According to N12, Cl_{F} (2-fold site) in tetragonal Ag5CaF8 (I-4) (substitution level 1/16) (remark: doubtful: it includes the strain energy of another functional's geometry) has a substitutional energy of 1.33 eV.

At the SevenNet-0 (machine-learned potential) level, Cl substituting for Se in CdAl2S3Se (P1) (1 in 5) shows a substitutional energy of -0.64 eV.

According to r²SCAN, Se_{B} (9-fold site) in monoclinic B4Nb3 (C2/m) (substitution level 1/20) has a substitutional energy of 4.95 eV.

According to PBEsol, Al_{Ta} in L12 Co3Ta (Pm-3m) (substitution level 1/8) has a substitutional energy of 0.49 eV.

According to PET-OMat-S (machine-learned potential), Ge_{Al} (5-fold site) in orthorhombic Al3Ca2MgZn4 (C222) (substitution level 1/9) has a substitutional energy of -0.45 eV.

According to r2SCAN+SOC, Sr_{K} in orthorhombic I5KNa4 (Immm) (substitution level 1/5) (remark: doubtful: it includes the strain energy of another functional's geometry) has a substitutional energy of 1.37 eV.

At the r2SCAN+rVV10 level, N_{P} in triclinic LiMnO5P (P-1) (substitution level 1/4) shows a substitutional energy of 10.03 eV.

According to PBEsol, Pd_{Rh} (site 1 of 3) in trigonal MoRh2Zr3 (P-3m1) (substitution level 1/12) has a substitutional energy of 0.43 eV.

According to PBEsol, Ga_{Cd} in tetragonal AsBiCd2Cs2 (P4mm) (substitution level 1/8) has a substitutional energy of 0.22 eV.

At the PET-OMat-S (machine-learned potential) level, Ni_{Au} in δ-AuSn (substitution level 1/16) shows a substitutional energy of 0.22 eV.

At the optB88-vdW level, Mo_{Ti} (site 3 of 3) in monoclinic PtSi4Ti3 (Pm) (substitution level 1/12) (remark: doubtful: it includes the strain energy of another functional's geometry) shows a substitutional energy of 1.14 eV.

At the PET-OMat-S (machine-learned potential) level, S substituting for P (site 2 of 2) in Ga3Al2P3Sb2 (Cm) (1 in 9) shows a substitutional energy of -0.07 eV.

According to MACE-MPA-0+D3(BJ) (machine-learned potential), Br substituting for Cl in ZrCl2I2 (P2/c) (1 in 12) has a substitutional energy of 0.40 eV.

At the r²SCAN level, Cu_{Ca} in tetragonal CaO5Sr4 (I4/m) (substitution level 1/4) shows a substitutional energy of 6.13 eV.

According to r2SCAN+SOC, Sn_{Mg} in tetragonal BiCLa2Mg (P4/mmm) (substitution level 1/6) (remark: doubtful: it includes the strain energy of another functional's geometry) has a substitutional energy of 0.51 eV.

At the PET-OMat-S (machine-learned potential) level, N substituting for Se in 1T-VSe2 (P-3m1) (1 in 18) (remark: doubtful: it includes the strain energy of another functional's geometry) shows a substitutional energy of 0.42 eV.

According to PBEsol, Pt substituting for Pd (site 2 of 3) in YSc4Pd5 (P4/mmm) (1 in 20) has a substitutional energy of -0.70 eV.

According to PET-OMAD-S (machine-learned potential), As_{N} (next to 2 Si and 2 Sn) in rhombohedral GeN8Si2Sn3 (R3m) (substitution level 1/16) has a substitutional energy of 3.37 eV.

According to PBEsol, Pt_{Pd} in rhombohedral As8Pd3Rh (R-3) (substitution level 1/6) has a substitutional energy of -0.51 eV.

According to LDA, Sb_{Se} in rhombohedral Pb8SSe3Te4 (R-3m) (substitution level 1/6) (remark: doubtful: it includes the strain energy of another functional's geometry) has a substitutional energy of 1.57 eV.

At the r2SCAN+D3(BJ)+SOC level, Al substituting for Mg in MgLa4Zn (P4/mmm) (1 in 4) shows a substitutional energy of -0.50 eV.

According to HSE06, Cd_{Pd} in tetragonal GePPd2Sr (I4mm) (substitution level 1/10) has a substitutional energy of 1.21 eV.

At the HSE06 level, Ag_{Ru} in tetragonal Al5Mo2Ru (P4/mmm) (substitution level 1/4) (remark: doubtful: it includes the strain energy of another functional's geometry) shows a substitutional energy of 0.35 eV.

At the HSE06 level, Be_{Al} in orthorhombic AlAs4Ga2In (Amm2) (substitution level 1/4) (remark: doubtful: it includes the strain energy of another functional's geometry) shows a substitutional energy of 1.51 eV.

According to HSE06, Ta_{Hf} in trigonal Al2HfTi3 (P-3m1) (substitution level 1/6) (remark: doubtful: it includes the strain energy of another functional's geometry) has a substitutional energy of 0.01 eV.

According to HSE06, O_{N} in orthorhombic BHf4N2 (Cmcm) (substitution level 1/12) has a substitutional energy of -1.22 eV.

According to PBEsol, Br_{Si} in orthorhombic Ca3OSi (Imma) (substitution level 1/6) has a substitutional energy of 0.68 eV.

At the LDA level, As substituting for N (site 1 of 3) in Mg2TiSiN4 (Pmn21) (1 in 16) (remark: doubtful: it includes the strain energy of another functional's geometry) shows a substitutional energy of 4.52 eV.

At the r2SCAN+rVV10 level, Al_{B} in cubic B6Co21Mn2 (Fm-3m) (substitution level 1/6) (remark: doubtful: it includes the strain energy of another functional's geometry) shows a substitutional energy of 2.23 eV.

According to HSE06, Al substituting for Cd in Cu2CdO4 (I41/a) (1 in 4) has a substitutional energy of -2.79 eV.

According to r2SCAN+SOC, Re substituting for Pd in PdSe2 (Pa-3) (1 in 8) has a substitutional energy of 0.31 eV.

According to SevenNet-l3i5 (machine-learned potential), N_{O} (next to 3 Sc and 1 Zn) in rhombohedral GaO4ScZn (R3m) (substitution level 1/16) has a substitutional energy of 5.21 eV.